First-principles data

the monoclinic CaBi<sub>2</sub>O<sub>4</sub>(001) surface (C2/m, no. 12) (film thickness 12.2 Å) was studied in HSE06, where its average distance from each atom to its closest neighbor equals 2.156 Å, its geometric slab thickness excluding atomic radii equals 10.10 Å and its shortest interatomic distance equals 2.087 Å. LaYPd2In4 (Amm2) was studied in v2-sregTM, where its density of electronic states g(E) within roughly 0.2 eV on either side of the Fermi level equals 0.600 states/eV per atom. Within PBEsol, orthorhombic Zn<sub>8</sub>SeTe<sub>7</sub> (Pmm2, no. 25) is found to have a polycrystalline shear modulus in the Voigt-Reuss-Hill approximation of 24.57 GPa, an E<sub>Hill</sub> of 63.64 GPa, a ν<sub>H</sub> of 0.295, a longitudinal sound velocity v<sub>l</sub> (polycrystalline) of 3.848 km s⁻¹, a polycrystalline shear wave velocity of 2.075 km s⁻¹ and a Debye temperature derived from elastic moduli of 229.3 K. Within MS0, indium substituting for palladium (site 2 of 3) in tetragonal La<sub>2</sub>Pd<sub>4</sub>Al<sub>3</sub>Si (P-4m2, no. 115) (1-in-16 replacement) is found to have a density of electronic states g(E) within roughly 0.4 eV on either side of the Fermi level of 0.587 states/eV per atom. Within LDA, tin substituting for indium (site 2 of 5) in trigonal In<sub>5</sub>AlAs<sub>4</sub>Sb<sub>2</sub> (P3m1, no. 156) (1-in-15 replacement) (remark: doubtful: it includes the strain energy of another functional's geometry) is found to have an energy of substitution of 0.8 eV. Neutral tellurium on the selenium site in monoclinic Sn<sub>4</sub>SeTe<sub>3</sub> (P2/c, no. 13) (relative to the pure elements, supercell of 32 atoms) was studied in r2SCAN (remark: doubtful: the cells may differ in a second way, such as a distortion that only some of them made, so their differences needn't come from the stated change), where its E<sub>f</sub> equals 0.1 eV. the orthorhombic HfCrSi(001) surface (Pnma, no. 62) (film thickness 11.7 Å) was studied in HSE06, where its density of electronic states g(E) within roughly 0.2 eV on either side of the Fermi level equals 0.505 states/eV per atom. Within HSE06, Sc2GaAlN4 (Cm) is found to have a calculated width of the largest electronic gap close to E<sub>F</sub> of 3.384 eV and a calculated energy separation between the highest filled and lowest empty states of 3.384 eV. the monoclinic Au<sub>2</sub>Ag<sub>7</sub>Ga<sub>2</sub>(110) surface (C2/m, no. 12) (film thickness 4.6 Å) was studied in PBEsol, where its average distance from each atom to its closest neighbor equals 2.659 Å, its geometric slab thickness excluding atomic radii equals 3.357 Å and its shortest interatomic distance equals 2.596 Å. Within LAK, lead substituting for silicon in α-quartz silicon dioxide (P3<sub>2</sub>21, no. 154) (1-in-9 replacement) (remark: doubtful: it includes the strain energy of another functional's geometry) is found to have an energy of substitution of 7.9 eV. monoclinic Mg<sub>2</sub>Pd<sub>5</sub>Ag<sub>2</sub>Au<sub>3</sub> (C2/m, no. 12) was studied in SevenNet-l3i5 (machine-learned potential), where its polycrystalline shear modulus in the Voigt-Reuss-Hill approximation equals 35.61 GPa, its E<sub>Hill</sub> equals 97.04 GPa, its ω<sub>max</sub>(Γ) of the simulation cell equals 232.3 1/cm, its mixing enthalpy with respect to C2/m Mg<sub>2</sub>Pd<sub>5</sub>Au<sub>5</sub> and C2/m Mg<sub>2</sub>Pd<sub>5</sub>Ag<sub>5</sub> equals -25.94 meV/atom, its ν<sub>H</sub> equals 0.363 and its longitudinal sound velocity v<sub>l</sub> (polycrystalline) equals 3.791 km s⁻¹. tetragonal Ca<sub>4</sub>Ga<sub>2</sub>N (I4<sub>1</sub>/amd, no. 141) was studied in HSE06, where its calculated energy gap equals 0.0 eV. Sodium substituting for strontium (site 1 of 2) in rhombohedral Sr<sub>2</sub>CuGa (R3m, no. 160) (1-in-14 replacement) was studied in HSE06, where its density of electronic states g(E) within roughly 0.4 eV on either side of the Fermi level equals 0.611 states/eV per atom. rhombohedral hafnium ditelluride (R-3m, no. 166) was studied in r2SCAN+D3(BJ), where its lattice parameter a equals 3.964 Å, its unit-cell parameter c equals 20.86 Å, its crystal density equals 7.609 g/cm³, its average distance from each atom to its closest neighbor equals 2.878 Å and its average interlayer spacing equals 6.955 Å. A neutral carbon vacancy defect in rhombohedral Ti<sub>2</sub>RhC (R-3m, no. 166) (relative to the pure elements, supercell of 28 atoms) was studied in PBEsol, where its E<sub>f</sub> equals 2.3 eV. Within TASK, a sheet of MoReS2Se2 (Pm) (2 layers) is found to have an E<sub>vac</sub> − E<sub>F</sub> of 4.2 eV. Ca2Rh3CuSb4 (P-4m2) was studied in HSE06, where its density of electronic states g(E) within roughly 0.4 eV on either side of the Fermi level equals 0.399 states/eV per atom. Within TPSS, a sheet of Sb4S3Te3 (P2/m) (1 layer) is found to have a conduction band minimum below the vacuum level of 4.9 eV. A neutral selenium vacancy defect (site 3 of 4) in monoclinic MoVS<sub>2</sub>Se<sub>2</sub> (Pm, no. 6) (relative to the pure elements, supercell of 24 atoms) was studied in LDA (remark: doubtful: it includes the strain energy of another functional's geometry), where its E<sub>f</sub> equals 1.8 eV. Within r2SCAN, monoclinic SrY<sub>2</sub>Ag<sub>2</sub>Al<sub>7</sub> (C2/m, no. 12) is found to have a density of electronic states g(E) within roughly 0.4 eV on either side of the Fermi level of 0.380 states/eV per atom. Neutral gold on the silver site (next to 9 Ag and 3 Au) in rhombohedral Au<sub>2</sub>Ag<sub>2</sub>In (R3m, no. 160) (relative to the pure elements, supercell of 35 atoms) was studied in r2SCAN, where its E<sub>f</sub> equals -0.1 eV. Within r2SCAN, a neutral Ti-on-Mo antisite (next to 7 Nb and 1 Ti) in TiNb5Mo6 (Immm) (24-atom cell, from the pure elements) is found to have an E<sub>f</sub> of 0.1 eV. Within r2SCAN, tetragonal Rb<sub>2</sub>CdF<sub>2</sub>Cl<sub>2</sub> (I4/mmm, no. 139) is found to have an atomic volume of 24 Å³ per atom. the orthorhombic Ti<sub>5</sub>Si(100) surface (Cmmm, no. 65) (film thickness 9.8 Å) was studied in LDA, where its E<sub>vac</sub> − E<sub>F</sub> equals 4.1 eV. the tetragonal BaCoNiP<sub>2</sub>(100) surface (I-4m2, no. 119) (film thickness 5.7 Å) was studied in r2SCAN, where its E<sub>vac</sub> − E<sub>F</sub> equals 3.6 eV. Within r2SCAN+rVV10, monoclinic Mo<sub>4</sub>Cr<sub>2</sub>S<sub>4</sub>AsSe<sub>7</sub> (Cm, no. 8) (middle dopant–dopant configuration) (remark: doubtful: the cells may differ in a second way, such as a distortion that only some of them made, so their differences needn't come from the stated change) is found to have a binding energy E<sub>b</sub> of the defect pair (negative for attraction) of -0.424 eV. LaRhNiGa2 (P4/nmm) was studied in HISS, where its density of electronic states g(E) within roughly 0.2 eV on either side of the Fermi level equals 0.381 states/eV per atom. Within LDA, triclinic Sn<sub>2</sub>GeSi<sub>2</sub> (P1, no. 1) is found to have a calculated energy separation between the highest filled and lowest empty states of 0.152 eV and a calculated width of the largest electronic gap close to E<sub>F</sub> of 0.267 eV. Tin substituting for zinc in tetragonal Y<sub>4</sub>Au<sub>3</sub>Zn (P4/mmm, no. 123) (1-in-4 replacement) was studied in r2SCAN, where its energy of substitution equals -0.6 eV. orthorhombic Pd<sub>8</sub>Te<sub>7</sub>Cl (Pmm2, no. 25) (middle dopant–dopant configuration) was studied in HSE06 (remark: doubtful: it includes the strain energy of another functional's geometry), where its binding energy E<sub>b</sub> of the defect pair (negative for attraction) equals 0.257 eV. rhombohedral Zn<sub>3</sub>Al<sub>3</sub>Ga<sub>2</sub> (R-3m, no. 166) was studied in r2SCAN, where its polycrystalline shear wave velocity equals 1.868 km s⁻¹ and its Debye temperature derived from elastic moduli equals 250.4 K. Ir substituting for Si in fluorite-type CoSi2 (Fm-3m) (1 in 32) was studied in r2SCAN+rVV10, where its density of electronic states g(E) within roughly 0.4 eV on either side of the Fermi level equals 0.338 states/eV per atom.